Calculated properties

CoAu₂PtSi₄ (Pm) (cell parameters taken from PtPd₂CoSi₄) was studied in GGA-PBEsol, where its average DOS within approximately ±0.2 eV of the Fermi level equals 0.365 states/eV per atom.

Al₂Ga₂N₃Sb (Pm) (-2.25% biaxial strain parallel to (001)) was studied in LAK, where its average DOS within approximately ±0.2 eV of the Fermi level equals 0.079 states/eV per atom.

Within DFT-LDA, rutile VO₂ is found to have an average DOS within approximately ±0.2 eV of the Fermi level of 0.780 states/eV per atom.

ordered Ta₀.₅Nb₀.₅WCN (Pmm2) (+4.5% biaxial strain parallel to (001)) was studied in GGA-PBE, where its average DOS within approximately ±0.2 eV of the Fermi level equals 0.085 states/eV per atom.

NiCoGeSi (P2₁/m) (+2% (010) biaxial strain, out-of-plane dimension fixed) was studied in revPBE, where its average DOS within approximately ±0.2 eV of the Fermi level equals 0.454 states/eV per atom, its E_strain equals 10.93 meV atom⁻¹ and its mean in-plane stress σ_∥ (positive = tensile) equals 6.379 GPa.

ordered Mg₀.₅Zn₀.₅ (R3̄m) (at a pressure of 5 GPa) was studied in GGA-PBEsol, where its average DOS within approximately ±0.2 eV of the Fermi level equals 0.352 states/eV per atom, its Fermi velocity averaged over the Fermi surface equals 11.95 10⁵ m/s and its relative enthalpy ΔH (vs. CsCl-type) equals 105.2 meV atom⁻¹.

CoBN₂ (P6̄m2) was studied in GGA-PBE (remark: doubtful: the k-mesh, or the interpolation on it, may be too coarse), where its average DOS within approximately ±0.2 eV of the Fermi level equals 0.396 states/eV per atom and its Fermi velocity averaged over the Fermi surface equals 5.444 10⁵ m/s.

TaTi3Si4 (Pmmm) was studied in r²SCAN, where its average DOS within approximately ±0.2 eV of the Fermi level equals 0.566 states/eV per atom.

V₂O₅ (I4/mmm) (cell parameters taken from Ta₂O₅) was studied in GGA-PBE, where its average DOS within approximately ±0.2 eV of the Fermi level equals 0.407 states/eV per atom.

Cu₂La (P6/mmm) was studied in PBE+D3(BJ), where its average DOS within approximately ±0.2 eV of the Fermi level equals 0.630 states/eV per atom and its Fermi velocity averaged over the Fermi surface equals 5.226 10⁵ m/s.

ordered W₀.₅Mo₀.₅Ge₀.₅Si₁.₅ (Amm2) was studied in PBEsol+SOC, where its average DOS within approximately ±0.2 eV of the Fermi level equals 0.100 states/eV per atom.

A sheet of LaI2 (+3.2% biaxial strain in its plane) was studied in GGA-PBEsol, where its average DOS within approximately ±0.2 eV of the Fermi level equals 0.427 states/eV per atom, its E_strain equals 21.62 meV atom⁻¹ and its mean in-plane 2D stress (positive = tensile) equals 2.047 N/m.

Within MS2, Y3InP4 (Pm-3m) is found to have an average DOS within approximately ±0.2 eV of the Fermi level of 0.169 states/eV per atom.

ZnSnTe₂ (P4/mmm) was studied in DFT-LDA, where its average DOS within approximately ±0.2 eV of the Fermi level equals 0.640 states/eV per atom and its Fermi velocity averaged over the Fermi surface equals 7.191 10⁵ m/s.

Within PW91, BiCuPd₂ (P6̄m2) is found to have an average DOS within approximately ±0.2 eV of the Fermi level of 0.429 states/eV per atom and a Fermi velocity averaged over the Fermi surface of 6.650 10⁵ m/s.

ordered Ta₀.₅Nb₀.₅Si (Immm) was studied in optB88-vdW, where its average DOS within approximately ±0.2 eV of the Fermi level equals 0.480 states/eV per atom and its Fermi velocity averaged over the Fermi surface equals 7.435 10⁵ m/s.